First-principles data

When the O3 Sc2(0001) surface (space group R-3c, rhombohedral) (7.1 Å film) is calculated with DFT-PBEsol, the IP is 8.38 eV. When the Hf1 O2(0 0 1) surface (space group Pbca, orthorhombic) (5.1 Å film) is calculated with PBE0@PBE, the IP is 8.87 eV. When the Ga2 S3(1 0 0) surface (space group Imm2, orthorhombic) (3.6 Å film) is calculated with PBEsol+D3, the IP is 6.07 eV. We ran HSE06@PBE on the Ge2 Si1(1 0 0) surface (space group Imma, orthorhombic) (5.9 Å film, hydrogen-capped) and found that its IP is 5.00 eV.